First-principles data

Formula; Space group; Theory; Remark; Result
BaPtTe; P-6m2; r²SCAN; -; mean atomic volume 29.2 Å^3/atom
SnSrBa₂O; P4/mmm; vdW-DF-cx; without LO-TO splitting; maximum zone-center phonon frequency (no LO-TO splitting) 211 cm^-1